| formula | space group | case | functional | remark | result |
|---|---|---|---|---|---|
| F/Rh(111) with 5.4 F atoms nm⁻² adsorbed on the originally clean surface | - | removal of one surface atom as RhF3(g), 0.75 nm² cell | RPBE//r²SCAN+rVV10 | not checked against measurements; an upper bound; its electronic state is in doubt; r2SCAN+rVV10's magnetism here may be an artefact | energy of removal at the most favourable site found, using surface ligands where any are needed 3.42 eV |
| a-InGaO (In:Ga = 3:1) | - | O atom (bonded to 3 In; 2.82 Å from the defect) at an O vacancy (charge 0; the missing O was bonded to 4 In; nearest metals In at 1.8 Å, In at 2.0 Å, In at 2.4 Å, In at 2.6 Å and In at 3.3 Å) | r2SCAN meta-GGA | not checked against measurements; a learned potential made the glass; it may ionize in a larger cell; with the core hole its sign may differ | initial-state O 1s core-level binding energy shift relative to the O average in the defect-free film 0.52 eV; ΔE_B(O 1s, initial state) with respect to the same site in the defect-free cell 0.31 eV |
| polar orthorhombic (Pca21) ZrO2 with Y on 12.5% of the cation sites and compensating vacancies on 3.12% of the O sites | - | (001) film at -2% biaxial strain, one quasi-random Zr28Y4O62 cell | HSE06 on r²SCAN+rVV10 geometries | not checked against measurements; a more distorted form of the stress-free polar phase is lower | calculated E_g (counting any defect levels) 5.02 eV |
| ZrO2(-111) (monoclinic, hydroxylated, bridging OH at 4.5 nm⁻²) | - | F atom (bonded to Hf, and to Zr of the surface; one of 2 alike) of intact adsorbed HfF4, coverage 0.75 per nm² | r²SCAN ΔSCF on r²SCAN+rVV10 geometries | not checked against measurements; a bond of the surface opens | E_B(F 1s) − E_B(F 1s, F bonded to Hf in HfF4 gas) -2.42 eV; initial-state contribution to the F 1s core-level shift relative to F bonded to Hf in gas-phase HfF4 -0.80 eV; F 1s BE shift due to final-state effects, referenced to F bound to Hf in HfF4 vapor -1.62 eV |
| O-vacancy defect in an a-Sn-Zn-O film composition of Sn:Zn = 1:1 (atomic) | - | mean over sites | HSE06 + transition-state theory with r²SCAN prefactors | a learned potential made the glass; not checked against measurements | log10 rate constant (s⁻¹) at 100 °C for the lowest-barrier vacancy migration step, q = +2 5.8; log10 rate constant (s⁻¹) at 250 °C for the lowest-barrier vacancy migration step, q = +2 7.8; log10 rate constant (s⁻¹) at 400 °C for the lowest-barrier vacancy migration step, q = +2 9.0 |
| Si(111), with one OH on each top Si atom, after replacing 5.2 OH per nm² by F | - | reaction OH(surface) + HF(g) → F(surface) + H2O(g), 1.15 nm² cell | r²SCAN+rVV10 | this method missed its lab check on metals | integral reaction energy at this coverage, averaged from zero coverage -0.32 eV; average reaction energy from 2.6 per nm² to this coverage -0.31 eV |
| fluorinated monoclinic HfO2(-111), with 18.3 F per nm² | - | surface F atom (bonded to Hf; 0.5 Å below the adsorbate-free surface's top heavy atom) beside intact adsorbed SiH3(NiPr2), coverage 0.76 per nm² | r²SCAN+rVV10 | the surface is metastable, as it has a lower form; a bond of the surface opens | F–Hf bond length 1.92 Å |
| reaction CoCp(CO)2* → Co(cyclo[CCHCHCHCH])(CO)2* + H* on Co(0001) | - | - | harmonic transition-state theory on r²SCAN+rVV10//rev-vdW-DF2 | the same calculation in rev-vdW-DF2 missed its lab check on barriers; a ligand is bound by another atom than usual; its magnetic state may differ from rev-vdW-DF2's; an adsorbate's ring lies on the surface, and has nearly left its metal; a lower path, on which other bonds change too, may exist | base-10 logarithm of the per-site reverse rate constant in s⁻¹ at 300 °C and unit coverages 4.8 |
| gaseous GaCl3(thf) | - | name: trichloro(tetrahydrofuran)gallium | binary-encounter-Bethe (BEB) theory on G0W0 levels//ωB97X-D3(BJ) | not checked against measurements | energy of the electron-impact ionisation cross-section maximum 75 eV |
| siloxane-terminated bare α-quartz SiO2(0001) | - | one impact of a neutral 50 eV Ar atom, incident along the normal, aimed at a point 0.1 Å from the highest Si atom, on a line that passes 1.57 Å from O at the top and 1.51 Å from O 0.1 Å below the top, slab at 0 K, depths below the host's highest atom, negative above it | r²SCAN molecular dynamics | one trajectory, not a mean | kinetic energy of the substrate at t = 0.8 fs 0.00 eV; kinetic energy of the substrate at t = 5 fs 0.00 eV; kinetic energy of the substrate at t = 9.2 fs 0.01 eV; kinetic energy of the substrate at t = 13.6 fs 0.41 eV; kinetic energy of the substrate at t = 18.9 fs 10.68 eV; kinetic energy of the substrate at t = 20.1 fs 16.86 eV |
| gallium mononitride (GaN) | - | Be atom occupying a Ga lattice site (Be_Ga), charge 0, spin 1/2, about C3v symmetry, nucleus: Ga with 4 N at 1.95 Å, 2.98 Å from the atom with the most spin | DD-PBE0 on HSE06 geometries | - | nuclear quadrupole coupling constant (NQCC) of gallium-69 1.25 MHz; ∫(ρ↑ − ρ↓) dV over the atom's Voronoi cell -0.003 electrons |
| NiCl2(10-14) with one added NiCl2 unit | - | reaction Ni(THF)* + 2 Cl* → NiCl2(THF)(g) at the added Ni atom (originally bonded to 4 Cl), 1.44 nm² cell | rev-vdW-DF2//r²SCAN+rVV10 | not checked against measurements | desorption energy (E_des) of the etch product 1.50 eV |
| 4H-SiC | P63mc | K on C's site, 4H polytype, hexagonal (h) C site, charge +1, 2 unpaired electrons, no free-carrier scattering, averaged over directions | HSE06 (partly with r²SCAN force constants) + T-matrix and Boltzmann transport | the same calculation in r2SCAN missed its lab check on dopants that give free carriers; the defect's scattering is probably a little low; leaves out scattering by the defect's spin or reorientation; rough, as it's largely extrapolated to long waves; from a small supercell, whose images affect the defect strongly | phononic thermal conductivity at 300 K with 1 × 10²¹ defects per cubic centimetre 70.1 W m-1 K-1 |
| adsorbed C2 on θ-CuAl2(101) with mixed Al/Cu termination | - | - | optB88-vdW//rev-vdW-DF2 | the same calculation in rev-vdW-DF2 missed its lab check; the surface itself rearranges | E_form using CH4 gas and H2 gas as references 4.07 eV |
| amorphous In-Ga-Zn-O (In:Ga:Zn = 1:3:6) | - | O atom (bonded to 1 Ga and 3 Zn; 3.03 Å from the defect) at interstitial H (charge -1; as H on metal; nearest metals Zn at 1.6 Å, In at 2.2 Å, Zn at 2.6 Å, Ga at 2.7 Å and Ga at 3.1 Å) | r2SCAN meta-GGA | not checked against measurements; a learned potential made the glass; usually not the lowest form at this charge; includes a lasting rearrangement of the glass; without the cell's charged background, about 0.2 eV higher per unit of positive charge; with the core hole its sign may differ | initial-state O 1s core-level binding energy shift relative to the O average in the defect-free film -0.10 eV; ΔE_B(O 1s, initial state) with respect to the same site in the defect-free cell 0.01 eV |
| rhombohedral LaAlO3 | R-3c | Zn migration by the interstitial mechanism, path: the lowest for long-range travel, charge +2 | GGA-PBEsol | rough, as the host's stress is far from linear; not checked against measurements | lowest principal value of the elastic dipole difference, saddle point minus orientation-averaged ground state (positive = expansive) -9.6 eV; intermediate principal value of the saddle-point elastic dipole tensor relative to the orientation-averaged ground state (positive = expansive) -6.7 eV; maximum eigenvalue of the elastic dipole difference P_saddle − ⟨P_gs⟩, with ⟨ ⟩ the average over orientations (positive = expansive) 27.2 eV |
| mercury-doped InAs (F-43m) with a dopant concentration of 2.8×10²⁰ atoms/cm³ (1.56% of the indium replaced) | - | periodic array of neutral dopants, at the undoped r2SCAN+rVV10 lattice, no spin-orbit coupling | r2SCAN meta-GGA | not checked against measurements | Fermi-surface band velocity as a fraction of the undoped band's, corrected for folding by the dopant superlattice 0.96; spectral weight of the unfolded band at the Fermi surface 89 %; site-projected band weight on Hg (Fermi surface) 3.0 %; contribution of the replaced host atom to the band at the Fermi surface before doping 0.4 % |
| a free-standing (-111) film of 6 cation layers cut from monoclinic (P21/c) Hf0.5Zr0.5O2 | - | Hf and Zr in alternate planes, with 2 H2O taken up on each face, doped with 2 Gd for Hf and 1 O vacancy per 44 Å² cell, dopants in the outermost cation layer at the face with the higher vacuum level before doping | r²SCAN+rVV10 | not checked against measurements; sensitive to the arrangement of H | average change in bond vectors upon doping, cation layer 1 counted from the side whose vacuum level is higher before doping 0.39 Å; average change in bond vectors upon doping, cation layer 2 counted from the side whose vacuum level is higher before doping 0.08 Å; average change in bond vectors upon doping, cation layer 3 counted from the side whose vacuum level is higher before doping 0.03 Å; average change in bond vectors upon doping, cation layer 4 counted from the side whose vacuum level is higher before doping 0.01 Å; average change in bond vectors upon doping, cation layer 5 counted from the side whose vacuum level is higher before doping 0.01 Å; average change in bond vectors upon doping, cation layer 6 counted from the side whose vacuum level is higher before doping 0.00 Å |
| amorphous In-Ga-Zn-O (In:Ga:Zn = 5:1:6) | - | O atom (bonded to 1 In and 3 Zn; 3.48 Å from the defect) at an O vacancy (charge +2; the missing O was bonded to 1 In, 1 Ga and 2 Zn; nearest metals Zn at 1.9 Å, Zn at 2.2 Å, Ga at 2.4 Å, In at 2.6 Å and Zn at 3.1 Å) | HSE06 on r²SCAN geometries | such values missed their lab check; a learned potential made the glass | C_Q(¹⁷O) 1.36 MHz |
| layered hexagonal AlN co-doped with 12.5 cat% Be and 12.5 cat% Ti, held flat | - | stress-free, one quasi-random Al36Be6Ti6N48 cell | r²SCAN+rVV10 | not checked against measurements | a-axis lattice constant 3.270 Å; unit-cell dimension along the c axis 4.188 Å |
| aqueous cleavage of the Si-P bond of SiH2(OH)-PH2 (a cluster model of phosphorus-doped silicon) by F⁻ with NH4⁺ | - | 3 further explicit waters, etchant at 1 mol/L, its parts already together, associative path | PBE0-D3(BJ)/SMD//B3LYP-D4 | this method missed its lab check | ΔG‡ at 25 °C (maximum rise in G from the reactants or any prior minimum) 45.3 kJ/mol; log10 of the Eyring rate constant per bond (s⁻¹) at 25 °C and 1 M preassociated etchant 4.9 |
| Ti3SiC2 | P63/mmc | interstitial Mn | optB86b-vdW on r²SCAN geometries | not checked against measurements | Mn defect formation energy (reference: elemental bulk Mn) 1.37 eV |
| (In, Gd)-codoped w-AlN with In on 8.33% and Gd on 8.33% of cation sites | - | stress-free, one quasi-random Al40In4Gd4N48 cell | DFT-LDA | the same calculation in r2SCAN+rVV10 missed its lab check | ε∞ (E ⊥ c) 5.07; extraordinary component of the high-frequency dielectric tensor, E ∥ c 5.23 |
| Ni2Al3 | P-3m1 | Pd on Ni's site | r2SCAN meta-GGA | - | q_Bader(Pd) -3.06 e; Pd site moment, m(Pd) 0 μB; Ω_rel 6.4 Å3; shortest Pd-Al interatomic distance 2.47 Å; shortest Pd-Ni interatomic distance 2.76 Å |